Calculated properties

r2SCAN-L predicts that a neutral Rh vacancy in titanium rhodium carbide Ti₂RhC (R-3m) (calculated in a cell of 28 atoms) has a DOS within ~0.4 eV of EF of 0.674 states/eV per atom. SCAN+rVV10 predicts that intermetallic Ca₂MgNi₂ (P4/mbm) has a DOS within ~0.4 eV of EF of 0.633 states/eV per atom. vdW-DF3-opt2 gives a F substitutional on B in tungsten boride W₂B (I4/mcm) (substituted fraction x = 1/8) a DOS within ~0.4 eV of EF of 0.609 states/eV per atom. r²SCAN predicts that a neutral native Li interstitial in lithium iridium lead oxide LiIrPb₂O₆ (R3) (calculated in a cell of 30 atoms) has a DOS within ~0.4 eV of EF of 0.398 states/eV per atom. r2SCAN+SOC gives Si substituting for Ge (9-fold site) in Sr2Au2Ge3 (P21/m) (1 in 12) a DOS within ~0.4 eV of EF of 0.310 states/eV per atom. optB88-vdW predicts that Hf₂Zr₄Nb₂CN₇ (Cm) (two widely spaced dopants) has a DOS within ~0.4 eV of EF of 0.359 states/eV per atom. HSE06 predicts that a neutral Sc-on-La antisite in intermetallic LaScCu₄ (P6/mmm) (calculated in a cell of 24 atoms) has a DOS within ~0.4 eV of EF of 0.587 states/eV per atom. r²SCAN predicts that a neutral N vacancy (next to 3 Mo and 1 W) in ordered TaW₁.₅Mo₀.₅N₃ (P3m1) (calculated in a cell of 48 atoms) has a DOS within ~0.4 eV of EF of 0.530 states/eV per atom. MS-PBEl predicts that C15 ZrMo₂ (Fd-3m) has a DOS within ~0.4 eV of EF of 0.610 states/eV per atom. r²SCAN gives a neutral Ti vacancy (4-fold site) in titanium nickel phosphide Ti₅Ni₄P₄ (P-1) (calculated in a cell of 26 atoms) a DOS within ~0.4 eV of EF of 0.702 states/eV per atom. N12 predicts that a neutral native Ag interstitial in intermetallic Ag₄Cu₃ (R3m) (calculated in a cell of 28 atoms) has a DOS within ~0.4 eV of EF of 0.272 states/eV per atom. rVV10 gives a neutral S vacancy (site 6 of 7) in TaW₃S₇Se (Pm) (calculated in a cell of 24 atoms) a DOS within ~0.4 eV of EF of 0.343 states/eV per atom. HSE06 predicts that a Bi substitutional on Nb (site 1 of 2) in hafnium niobium nitride HfNbN₂ (P-6m2) (substituted fraction x = 1/12) has a DOS within ~0.4 eV of EF of 0.224 states/eV per atom. HISS gives a La substitutional on Y in yttrium silver nickel germanide Y₂AgNi₃Ge₄ (C222) (substituted fraction x = 1/6) a DOS within ~0.4 eV of EF of 0.307 states/eV per atom. mBEEF predicts that Ca2AlO4 (I4/mmm) has a DOS within ~0.4 eV of EF of 0.743 states/eV per atom. r²SCAN gives Tb2NiAs2 (P63/mmc) a DOS within ~0.4 eV of EF of 0.512 states/eV per atom, an electron spin polarization in an energy window around EF of -43.84 % and a maximum local spin moment of 5.981 μB. PBEsol+D3(BJ) predicts that the copper aluminum gallium telluride Cu₃AlGa₂Te₆ (P31m) has a DOS within ~0.4 eV of EF of 0.233 states/eV per atom and a mixing energy relative to CuGaTe₂ and CuAlTe₂ in the P3m1 structure of -0.540 meV atom⁻¹. LDA gives a Pb substitutional on Al in intermetallic NiCuZnAl (P4mm) (substituted fraction x = 1/8) a DOS within ~0.4 eV of EF of 0.345 states/eV per atom. PBEsol predicts that Rh substituting for Ir in SrCa2LaIr (P2/m) (1 in 6) has a DOS within ~0.4 eV of EF of 0.761 states/eV per atom. PBEsol gives a Tl substitutional on Al in intermetallic UNi₄Al (F-43m) (substituted fraction x = 1/4) a DOS within ~0.4 eV of EF of 1.718 states/eV per atom. r²SCAN predicts that an Au substitutional on Cu in intermetallic Ca₄Cu (Pm-3m) (substituted fraction x = 1/8) (remark: doubtful) has a DOS within ~0.4 eV of EF of 0.979 states/eV per atom. HSE12s gives the strontium copper silver arsenide Sr₂Cu₇AgAs₄ (Cc) (two widely spaced dopants) a DOS within ~0.4 eV of EF of 0.141 states/eV per atom. vdW-DF-C09 predicts that Cs2TaCl6 (P-3m1) has a DOS within ~0.4 eV of EF of 0.762 states/eV per atom. PBEsol predicts that the bismuth tin arsenide Bi₂Sn₃As₆ (Cm) has a DOS within ~0.4 eV of EF of 0.296 states/eV per atom.